Computed values

| formula | space group | method | total energy with respect to the Pm-3m structure [meV/atom] |
|---|---|---|---|
| cubic Pd₃Al intermetallic | Fm-3m, #225 | MEAM (force field) | 37.99 |